Computed values

HISS gives AlSn3C3N (space group Pm) a volume per atom of 14.3 Å3/atom. BLYP gives IrNiSi2 (iridium nickel silicide) (space group Pmm2) a mean density of states in a window of roughly ±0.2 eV centred on EF of 0.316 states/eV per atom and an average Fermi velocity of 5.161 10⁵ m/s. r²SCAN predicts that SrMnCuP2 (strontium manganese copper phosphide) (space group I-4m2) (remark: not the ground state; doubtful) has a bulk modulus B0 of 66 GPa. GFN1-xTB (tight binding) gives wurtzite BP (space group P63mc) (under uniaxial strain of +0.8% in the [0001] direction) a calculated electronic band gap of 2.52 eV. Experimentally, unstrained BP (F-43m) has a band gap of 2.02 eV. r2SCAN+rVV10 predicts that Rb2AuF5 (space group P4/mmm) has a formation energy of -2.12 eV atom⁻¹. r2SCANh gives CaSb2SnO6 (space group R3) ([1-100], [0001] shear strain component = +0.75%) a calculated electronic band gap of 4.26 eV. optB86b-vdW predicts that intermetallic CaLiLuIn (space group F-43m) has a volume per atom of 25.5 Å3/atom. GGA-PBEsol gives MgZn5S3Se3 (space group P3m1) (remark: doubtful) an average κL at room temperature of 11.07 W/mK and a lattice thermal conductivity κL along c at room temperature of 7.503 W/mK.